First-principles data

formula, symmetry, case, functional, remark, result
IrCo3, P4/mmm, with the lattice vectors of Co3Cu, DFT-LDA, -, density of states within about 0.2 eV of the Fermi level 1.310 states/eV per atom; mean Fermi velocity 3.092 10⁵ m/s; spin polarisation near the Fermi level -17.44 %; largest spin moment on one atom 1.616 μB
Ge3SiC2, P3m1, at 1 GPa, rVV10, -, density of states within about 0.2 eV of the Fermi level 0.289 states/eV per atom
Sn2Cu3Ni3, Pm, -, DFT-LDA, -, density of states within about 0.2 eV of the Fermi level 0.480 states/eV per atom
Ga3Au, Pm-3n, -, r2SCAN meta-GGA, doubtful, density of states within about 0.2 eV of the Fermi level 0.407 states/eV per atom
LiNbO3-type SnMnO3, -, "(0001) biaxial strain, ε = +2%", DFT-LDA, doubtful, density of states within about 0.2 eV of the Fermi level 0.096 states/eV per atom
Zr2TaNbSi4, P2/m, +1% biaxial strain in the (100) plane, DFT (PBEsol), -, "density of states within about 0.2 eV of the Fermi level 0.578 states/eV per atom; energy relative to the unstrained cell 0.985 meV/atom; mean in-plane stress, positive in tension 0.882 GPa"
Cu5Pt, C2/m, -0.5% [001] uniaxial strain, DFT (PBEsol), -, "density of states within about 0.2 eV of the Fermi level 0.325 states/eV per atom; energy relative to the unstrained cell 0.170 meV/atom; uniaxial stress, positive in tension -0.774 GPa"
Ag3Sb, Pmmn, "(010) biaxial strain, ε = +2%", r2SCAN meta-GGA, -, density of states within about 0.2 eV of the Fermi level 0.206 states/eV per atom
NbSi4C3Ge2, P3m1, at 3 GPa, DFT (PBEsol), -, density of states within about 0.2 eV of the Fermi level 0.379 states/eV per atom
AuAg2Sn, Fm-3m, -, SCAN, -, density of states within about 0.2 eV of the Fermi level 0.269 states/eV per atom; mean Fermi velocity 11.94 10⁵ m/s
NiHf3Si4, Pm, -, DFT (PBEsol), -, density of states within about 0.2 eV of the Fermi level 0.463 states/eV per atom
TiMoAl4, Amm2, +2% biaxial strain in the (010) plane, RPBE, -, density of states within about 0.2 eV of the Fermi level 0.645 states/eV per atom
MoNbCN, P3m1, "+1.5% [0001] uniaxial strain, lateral dimensions fixed", DFT (PBEsol), -, "density of states within about 0.2 eV of the Fermi level 0.372 states/eV per atom; mean Fermi velocity 3.301 10⁵ m/s; energy relative to the unstrained cell 4.314 meV/atom; uniaxial stress, positive in tension 9.509 GPa"
Ni3IrSi4, Pm, -, DFT-LDA, -, density of states within about 0.2 eV of the Fermi level 0.270 states/eV per atom
Zn3P2, Pn-3m, -, DFT-LDA, doubtful, density of states within about 0.2 eV of the Fermi level 0.148 states/eV per atom
RuBiO3, R3c, -, DFT (PBEsol), -, density of states within about 0.2 eV of the Fermi level 0.680 states/eV per atom
AgCoV, Imm2, "(001) biaxial strain, ε = -1.5%", DFT (PBEsol), doubtful, density of states within about 0.2 eV of the Fermi level 1.139 states/eV per atom; mean Fermi velocity 1.720 10⁵ m/s
PdIrFe2, P4/mmm, -, DFT (PBEsol), not the ground state, density of states within about 0.2 eV of the Fermi level 1.129 states/eV per atom; mean Fermi velocity 3.030 10⁵ m/s; spin polarisation near the Fermi level 5.24 %; largest spin moment on one atom 2.664 μB
orthorhombic CuTe, -, -, PBE+D3(BJ), -, density of states within about 0.2 eV of the Fermi level 0.354 states/eV per atom; mean Fermi velocity 6.964 10⁵ m/s
TaMoSSe3, P3m1, -, DFT (PBEsol), -, density of states within about 0.2 eV of the Fermi level 0.444 states/eV per atom
ZrHfCN, R3m, "(0001) biaxial strain, ε = -2%", PW91, "doubtful: the k-mesh, or the interpolation on it, may be too coarse", density of states within about 0.2 eV of the Fermi level 0.246 states/eV per atom; mean Fermi velocity 8.353 10⁵ m/s
PbInAg7Au, Pm, -, DFT (PBEsol), -, density of states within about 0.2 eV of the Fermi level 0.302 states/eV per atom
HfTiSe2Te2, P3m1, -, r2SCAN+D3(BJ), doubtful, density of states within about 0.2 eV of the Fermi level 0.208 states/eV per atom
Fe2LaPbO6, R32, -, DFT (PBEsol), -, density of states within about 0.2 eV of the Fermi level 0.357 states/eV per atom; spin polarisation near the Fermi level -51.56 %; largest spin moment on one atom 2.523 μB
cubic TaN, -, -, rSCAN, doubtful, density of states within about 0.2 eV of the Fermi level 0.370 states/eV per atom
Au4C3, R-3m, -, DFT-LDA, -, density of states within about 0.2 eV of the Fermi level 0.425 states/eV per atom
Fe2BaP2, I4/mmm, -, r2SCAN meta-GGA, -, density of states within about 0.2 eV of the Fermi level 0.498 states/eV per atom
HfWN2, P-6m2, +3% uniaxial strain along [1-100], DFT (PBEsol), -, "density of states within about 0.2 eV of the Fermi level 0.336 states/eV per atom; energy relative to the unstrained cell 7.108 meV/atom; uniaxial stress, positive in tension 7.102 GPa"
TiHfN2, P4/mmm, at 2 GPa, DFT (PBE), -, density of states within about 0.2 eV of the Fermi level 0.412 states/eV per atom; mean Fermi velocity 7.333 10⁵ m/s
MoReTe4, P-6m2, -, rev-vdW-DF2, -, density of states within about 0.2 eV of the Fermi level 0.624 states/eV per atom; spin polarisation near the Fermi level 13.73 %; largest spin moment on one atom 0.336 μB
Pd2Si, Fm-3m, -, WC, -, density of states within about 0.2 eV of the Fermi level 0.600 states/eV per atom; mean Fermi velocity 5.535 10⁵ m/s
Zn2Sr, Fd-3m, -, LAK, -, density of states within about 0.2 eV of the Fermi level 0.620 states/eV per atom